Computed values

Q: What does r2SCAN-D4//ωB97X-D3(BJ) give for the gas-phase dissociative ionization e⁻ + InH2(hmds) → InH2⁺ + hmds + 2 e⁻ (hmds: bis(trimethylsilyl)amido) (remark: not checked against measurements)?
A: The thermochemical threshold energy at 0 K is 10.05 eV.

Task: estimate the LAK on r2SCAN geometries result for an O atom (bonded to 3 Ga; 2.59 Å from the defect) at an O vacancy holding two H (charge 0; as two H on metals; the missing O was bonded to 4 Ga; nearest metals Ga at 1.8 Å, Ga at 2.1 Å, Ga at 2.2 Å, Ga at 2.3 Å and Ga at 3.2 Å) in amorphous Ga2O3 (remark: such values missed their lab check; a learned potential made the glass).
Answer: quadrupole coupling C_Q of ¹⁷O 4.48 MHz

Q: What does HSE06 ΔSCF on r2SCAN geometries give for an O atom (of a hydroxyl; neighbours Zn at 2.03 Å (which has 5 O), Zn at 2.10 Å (4 O), In at 2.23 Å (5 O); H at 0.976 Å; 0.98 Å from the defect) at interstitial H (charge +1; as a hydroxyl; nearest metals Zn at 2.5 Å, Zn at 2.6 Å, In at 2.8 Å, Zn at 2.9 Å and Zn at 3.0 Å) in amorphous In-Ga-Zn oxide (In:Ga:Zn = 2:1:2) (remark: a learned potential made the glass; without the cell's charged background, about 0.2 eV higher per unit of positive charge)?
A: The core-level O 1s binding-energy shift (relative to its element's mean in the defect-free film) is 2.48 eV.

Q: What does HSE06 give for an O vacancy near the SiO$_2$/polar-GaN interfaces (3.6 Å into the amorphous SiO2 from interface 1, the Ga face, (0001), of GaN against SiO2, at a site bonded to 2 Si, Fermi level at the VBM of GaN, against O2 molecules) (remark: one site in one model; a nearby site is lower; a lower state of another sort isn't counted; not checked against measurements)?
A: The formation energy (charge +1) is 3.85 eV.

Q: What does r²SCAN give for N on O's site in amorphous In-Ga-Zn oxide (In:Ga:Zn = 5:1:3) (at an O site originally bonded to Ga at 1.88 Å, In at 2.16 Å, In at 2.18 Å, In at 2.23 Å) (remark: a learned potential made the glass; not checked against measurements, and a related check on crystals missed; a single hole may be bound too weakly; one site in one model)?
A: The effective correlation energy U is 0.30 eV.

Task: estimate the PBEsol result for interstitial N at the coincidence interface of tetragonal MoSi2(110) with Ti(0001) (one solute atom per 0.71 nm², matched at 4:9 surface cells, rotated by 0.1°, Ti strained by 2.8% and 2.5%) (remark: not checked against measurements; an idealized interface, with no sites tried inside the Ti).
Answer: segregation energy from an interstitial site in bulk MoSi2 (negative if bound) (most stable site) -5.47 eV

Q: What does r²SCAN give for a Ga atom (bonded to 4 O; 3.35 Å from the defect) at interstitial H (charge +1; as a hydroxyl; nearest metals Ga at 2.5 Å, Zn at 2.5 Å, In at 3.0 Å, Ga at 3.4 Å and In at 3.4 Å) in amorphous 1:4:1 indium-gallium-zinc oxide (remark: such values missed their lab check; a learned potential made the glass)?
A: The quadrupole coupling C_Q of ⁷¹Ga is 19.7 MHz and the field-gradient asymmetry η is 0.09.

Q: What does RPBE//r2SCAN+rVV10 give for the removal of one surface atom as AgCl(g) on Cl/Ag(100) with 0.8 Cl atoms nm⁻² adsorbed on the originally clean surface (1.33 nm² cell) (remark: not checked against measurements; an upper bound)?
A: The removal energy (at the easiest site found, with any ligands taken from the surface) is 2.02 eV.

Q: What does optB88-vdW//rev-vdW-DF2 give for Ta(CH$_3$)$_2$* → Ta(CH$_2$)(CH$_3$)* + H* on the Al-terminated Al$_3$Ta(110) surface (remark: this method puts whole depositions too far uphill)?
A: The reaction energy (each species adsorbed separately) is 0.34 eV.

Task: estimate the r2SCAN on r2SCAN+rVV10 geometries result for an N atom (in C2H5N; bonded to 2 C, and to 2 Ru of the surface) of the adsorbed product of the step NMe2* → MeN=CH2* + H* (earlier: NMe2 is adsorbed alone) on bare Ru(0001) surface (coverage 0.99 per nm²) (remark: the product may have lower forms).
Answer: Bader charge of N (ground state) -1.12 e, Bader charge of N (with the core hole, counting its charge) -1.14 e and adsorbate's gain of Bader electrons with the core hole (which overstates the charge transfer) 0.79

Task: estimate the r2SCAN+rVV10 result for single Nb atom on suspended single-layer 1T-PtS$_2$ with one V_S in the top face (remark: not checked against measurements; a trap on the path costs more to leave; from below, a trap on the path costs more to leave; assumes that the spin changes freely).
Answer: barrier to pass through the sheet from where it lands (from above) 1.15 eV and barrier to pass through the sheet from where it lands (from below) 0.13 eV

Task: estimate the r2SCAN on HSE06 geometries result for Sc$_{\mathrm{In}}$ in bixbyite In$_2$O$_3$ (charge +1, spin 1/2, on the In site with 6 O at a mean 2.19 Å, about C1 symmetry, nucleus: In with 6 O at 2.13 to 2.30 Å, 4.87 Å from the atom with the most spin).
Answer: quadrupole coupling eQVzz/h of ¹¹⁵In -92.8 MHz and net spin on the atom (in its Voronoi cell) 0.000 electrons

Task: estimate the B2GP-PLYP-D3(BJ)//ωB97X-D3(BJ) result for the gas-phase dissociative ionization e⁻ + YH(vinyl)2 → Y(vinyl)2 + H⁺ + 2 e⁻ (remark: not checked against measurements).
Answer: thermochemical threshold energy at 0 K 16.59 eV

Task: estimate the r²SCAN result for the asymmetric 50.1° grain boundary (2 -3 0)/(-2 8 -7) (Σ39) in CsCl-type NiAl.
Answer: radius of the largest interstitial hole, to the nearest nucleus 2.05 Å

Task: estimate the r²SCAN result for substitutional Rh on the Ni site in amorphous Ni$_{60}$Nb$_{40}$ (mean over sites) (remark: not checked against measurements; a learned potential made the glass; only 2 sites gave a value).
Answer: substitution energy (against bulk Rh and bulk Ni) -0.31 eV

Q: What does PBE0-D3(BJ)//ωB97X-D3(BJ) give for the gas-phase dissociative electron attachment e⁻ + Al(EtCp) → Al⁻ + EtCp (remark: not checked against measurements)?
A: The thermochemical threshold energy at 0 K is 3.38 eV.